First-principles data

Within PBEsol, CuAg₂Ni₃O₆ (space group #12) is found to have a mean atomic volume of 10 Å3/atom.
BaZn₂SiSn (space group #107) was studied in SevenNet-0 (machine-learned potential), where its mean atomic volume equals 24 Å3/atom.
CaLaGaSi (space group #38) was studied in HSE06 (remark: doubtful: it includes the strain energy of another functional's geometry), where its formation energy equals -0.7 eV per atom.
Within PBEsol, Cr2FeAl (space group Pmmm) (+2.4% biaxial strain in the (001) plane) (remark: doubtful) is found to have a cell parameter a of 2.964 Å, a unit-cell edge length b of 3.967 Å, a unit cell dimension c of 4.036 Å, a density ρ of 6.538 g/cm³, a mean nearest-neighbour distance of 2.476 Å and a minimum first-shell distance around Al of 2.476 Å.
Cs₂KIrH₆ (space group #225) was studied in LDA (remark: doubtful), where its electron effective mass m* equals 0.85 mₑ.
Within PBEsol, CsNaHgSe₂ (space group #119) is found to have a formation energy of -0.8 eV per atom.
Cu2ZnZrSe4 (space group I-42m) (+1.5% shear strain between [001] and [100]) was studied in r²SCAN, where its computed min. direct gap equals 1.004 eV.
CoRuAu₂ (space group #119) was studied in PBEsol, where its formation energy equals 0.4 eV per atom.
YCuGe (space group #186) was studied in r²SCAN (remark: doubtful), where its elastic stiffness constant C33 equals 114.5 GPa, its elastic stiffness constant C44 equals 59.47 GPa, its Hill-averaged Poisson ratio equals 0.240, its longitudinal sound speed in the polycrystalline material equals 5.216 km/s, its transverse elastic wave velocity in the polycrystal equals 3.052 km/s and its Debye temperature from elastic constants equals 376.8 K.
Zn5S3SeTe (space group R3m) was studied in HSE12s, where its computed band gap Eg equals 1.2 eV.
Within SevenNet-l3i5 (machine-learned potential), Pt₅GaP (space group #123) (-3% uniaxial strain along [110]) is found to have an E_strained − E_unstrained of 9.476 meV per atom and a uniaxial stress σ (positive in tension) of -7.008 GPa.
C₃BrN (space group #11) (at 1 GPa) was studied in PET-MAD-S 1.6+D3(BJ) (machine-learned potential), where its mean atomic volume equals 17 Å3/atom.
GdSF (gadolinium fluorosulfide) (space group #129) was studied in r²SCAN+SOC, where its max. atomic spin moment ms equals 6.702 μB and its maximum absolute local orbital moment equals 0.006 μB.
Within HSE06, SrMg2Bi2 (space group P-3m1) is found to have a computed band gap Eg of 1.1 eV.
Within r²SCAN, Mg₃PtAl₃Ge₂ (space group #189) is found to have a bulk resistivity at room temperature of 13 μΩ-cm.
Within HSE12s, Ti₂TaCu₃ (space group #47) (on the lattice of Ti2TaAl3) is found to have a D(E) averaged from about 0.2 eV below to about 0.2 eV above EF of 0.975 states/eV per atom.